A calcium-on-hafnium substitution next to a silicon-on-hafnium substitution (Ca_Hf–Si_Hf) in monoclinic HfO₂ (No. 14) (charge -1, spin 1/2, about C1 symmetry, nucleus: O with 1 O at 2.10 Å and 3 Hf at 2.10 to 2.15 Å, 2.1 Å from the atom with the most spin) was studied in r²SCAN on HSE06 geometries (remark: this charge is never the stable one), where its e²qQ/h for ¹⁷O equals -6.18 MHz and its N↑ − N↓ in the atom's Voronoi cell equals 0.462 electrons.
Within r²SCAN on HSE06 geometries, a molybdenum-on-aluminum substitution (Mo_Al) in alpha-Al₂O₃ (charge +2, spin 1/2, about C1 symmetry, nucleus: O with 3 Al at 1.89 to 2.05 Å and 1 Mo at 1.93 Å, 1.93 Å from the atom with the most spin) is found to have an e²qQ/h for ¹⁷O of 2.97 MHz and a N↑ − N↓ in the atom's Voronoi cell of 0.073 electrons.